DFT results

We ran LAK on Pb4SnSeTe4 (space group #44) (remark: doubtful: it includes the strain energy of another functional's geometry) and found that its formation energy is -0.45 eV/atom.
We ran vdW-DF-cx on Ba2LaNbO6 (space group C2/m) (-1.5% uniaxial strain along [001]) and found that its energy relative to the unstrained cell is 1.843 meV/atom and its uniaxial stress, positive in tension is -2.424 GPa.
When sodium nitrate (NaNO3) (space group #155) (+4.5% [1-100]/[0001] shear strain) is calculated with GW (G₀W₀@PBE), the theoretical band gap is 7.22 eV.
We ran DFT-r2SCAN on ordered Sc0.5In0.5N (space group #12) and found that its mean electron effective mass is 0.48 m_e.